DFT results

* compacted amorphous SiO2, one H2O molecule, at one cell's lowest site, centred 2.06 Å from the nearest atom of the undisturbed glass, closest contact H to O 1.47 Å, at rest: r²SCAN+rVV10 (remark: the glass is a bond-switching model) q_Bader(molecule) -0.03 e, bond length (maximum over the molecule's bonds) 0.998 Å, max. glass-atom displacement 0.32 Å, glass-network distortion energy ΔE_dist 1.30 eV
* methylated silica glass (SiCOH) with three Si atoms for every two methyl groups (simulation cell Si27C18O45H54), one HF molecule, at one cell's lowest site, centred 1.47 Å from the nearest atom of the undisturbed glass, closest contact H to O 1.62 Å, at rest: r²SCAN+rVV10 (remark: the glass is a bond-switching model) q_Bader(molecule) -0.05 e, intramolecular bond length 0.961 Å, max. glass-atom displacement 1.65 Å, glass-network distortion energy ΔE_dist 0.09 eV